Calculated properties

Q: What does RPA, on RPBE's structures give for a (110) slab of L21 Ni2CuSn (sites: 1)?
A: The E_ads(N) from the RPA is 0.48 eV, the E_ads(O) from the RPA is 0.42 eV and the RPA adsorption energy of N relative to that of O is 0.06 eV.

Task: estimate the r2SCAN result for a (001) slab of tetragonal ZrCuSiAs in P4/nmm.
Answer: E_surf 1.51 J m-2

Task: estimate the r2SCAN+rVV10 result for orthorhombic Y2P4O13 in C2221.
Answer: rigidity modulus 35 GPa and E 92 GPa

Task: estimate the r2SCAN result for a (100) slab of orthorhombic NdSbSe in Pnma.
Answer: ΔE_ads of undissociated NH3 at the r²SCAN level -1.01 eV